Simulation summary

According to DFT (LDA), hafnium germanate (space group Cmmm) has a mean electron effective mass of 0.34 electron masses.
According to DFT (r2SCAN), Lu1 Os2 Si2 (space group I4/mmm) (under biaxial strain of +3% in the (100) plane) has a density of states within about 0.2 eV of the Fermi level of 0.580 states/eV per atom, an energy relative to the unstrained cell of 27.35 meV/atom and a mean in-plane stress, positive in tension of 8.443 GPa.